Calculated properties

formula  symmetry  method  result
calcium pyrovanadate  P-1, triclinic  r2SCAN+U  B$_0$ 48 GPa
CdO₂Sr  Pmmn  r2SCAN's bands fitted to HSE06's (with spin-orbit coupling)  band gap E$_g$ used in the calculation (HSE06 including spin–orbit interaction, overlap counted as negative) 2.90 eV
Zr$_2$B$_2$C  P6$_3$/mmc, hexagonal  DFT (r2SCAN)  phonon-limited resistivity at 300 K along the most conductive direction (r2SCAN) 7.72 uOhm cm; r2SCAN electrical resistivity anisotropy ratio (max/min) 1.43; phonon-limited resistivity at 77 K from the Ziman formula (r2SCAN) 0.48 uOhm cm; temperature coefficient of resistivity (TCR) due to electron-phonon scattering at 300 K, calculated with r2SCAN 0.517 % per K; r2SCAN Drude scattering time τ at 300 K 37.0 fs; Drude plasma frequency calculated with r2SCAN 3.70 eV
LaMg$_7$Al$_5$  Imm2, orthorhombic  r2SCAN, for the best-conducting or the mean polarisation  lowest plasmon energy for the most conductive or the average polarisation 12.66 eV